- GaHfRhRu [#216]: HSE06 density of states within about 0.2 eV of the Fermi level 0.049 states/eV per atom
- AuCoSn4 [#123]: PBEsol density of states within about 0.2 eV of the Fermi level 0.461 states/eV per atom, shear modulus (Hill average) 23.42 GPa, Young's modulus (Hill average) 64.59 GPa, elastic constant C11 120.8 GPa, elastic constant C12 83.16 GPa, elastic constant C13 67.10 GPa
- AlCaGa3 [#107], at 4 GPa: r2SCAN density of states within about 0.2 eV of the Fermi level 0.168 states/eV per atom
- CaAuSi3 [I4mm], on the lattice of CaCuSi3: WC density of states within about 0.2 eV of the Fermi level 0.239 states/eV per atom
- AgNiY [#74]: r2SCAN density of states within about 0.2 eV of the Fermi level 0.624 states/eV per atom, Drude plasma energy (mean over directions) 3.895 eV, resistivity times mean free path, ρλ (mean over directions) 13.94 10⁻¹⁶ Ω m²
- BCTa2 [#164]: HSEsol+SOC density of states within about 0.2 eV of the Fermi level 0.373 states/eV per atom
- AgPdPtZn [#47]: r2SCAN density of states within about 0.2 eV of the Fermi level 0.361 states/eV per atom, mean Fermi velocity 7.319 10⁵ m/s, Drude plasma energy (mean over directions) 6.701 eV, resistivity times mean free path, ρλ (mean over directions) 9.859 10⁻¹⁶ Ω m²
- NbRhIr2 [P4/mmm], on the lattice of NbRhCo2: rSCAN density of states within about 0.2 eV of the Fermi level 0.320 states/eV per atom, mean Fermi velocity 7.715 10⁵ m/s
- AlInNi2Pd2Ti2 [#115], on the lattice of Ti2Pd2Au2InAl: LDA density of states within about 0.2 eV of the Fermi level 0.888 states/eV per atom
- VIr [P4/mmm], on the lattice of VNi: WC+SOC density of states within about 0.2 eV of the Fermi level 0.935 states/eV per atom, mean Fermi velocity 5.609 10⁵ m/s
- orthorhombic GeNi: LDA density of states within about 0.2 eV of the Fermi level 0.331 states/eV per atom
- Nb2W [I4/mmm]: TM density of states within about 0.2 eV of the Fermi level 0.985 states/eV per atom, mean Fermi velocity 5.264 10⁵ m/s